Calculated properties

Ag atom inserted into amorphous Al$_2$O$_3$, mean of per-cell minimum-energy sites | r2SCAN+rVV10 on r2SCAN geometries (remark: not checked against measurements; a learned potential made the glass) | (+/2+) thermodynamic transition level above the valence band edge: 0.21 eV | (-/+) thermodynamic transition level above the valence band edge: 3.17 eV
orthorhombic SBT [Cmc2$_1$, No. 36], Ar$_{i}$ center | r2SCAN with HSE06 band edges (remark: the carriers may be the host's own; a lower state may be missing; the guest may have taken a host atom's site; the host's gap is unsure; the carriers probably lie mostly on the host's atoms) | (0/2+) thermodynamic transition level above the valence band edge: 1.70 eV | (0/2+) thermodynamic transition level below the conduction band edge: 2.06 eV